Calculated properties

zeta phase FeZn₁₃, biaxially strained by +2% in the (001) plane by DFT-LDA → density of states within about 0.4 eV of the Fermi level 0.311 states/eV per atom, spin polarisation near the Fermi level -8.03 %, largest spin moment on one atom 0.527 μB
CoZnO₂ (P3m1, #156), P3m1 chemical order, 50% hetero-pairs by GGA-PBE (remark: doubtful) → density of states within about 0.4 eV of the Fermi level 0.378 states/eV per atom, spin polarisation near the Fermi level -82.05 %